monoclinic gallia, complex of a substitutional Ca impurity at the Ga site and a substitutional In impurity at the Ga site (Ca_Ga–In_Ga), charge 0, spin 1/2, on the Ga site with 6 O at a mean 2.00 Å and the Ga site with 6 O at a mean 2.00 Å, about C1 symmetry, nucleus: Ga with 4 O at 1.81 to 1.90 Å, 1.9 Å from the atom with the most spin by DD-PBE0 on HSE06 geometries -> quadrupole coupling eQVzz/h of ⁶⁹Ga 36.6 MHz, net spin on the atom (in its Voronoi cell) -0.005 electrons
wurtzite GaN (P63mc), As on N's site next to Li on Ga's site, charge -1, spin 1/2, about C3v symmetry, nucleus: Ga with 4 N at 1.96 to 1.97 Å, 3.49 Å from the atom with the most spin by r2SCAN on HSE06 geometries -> quadrupole coupling eQVzz/h of ⁶⁹Ga 5.54 MHz, net spin on the atom (in its Voronoi cell) 0.002 electrons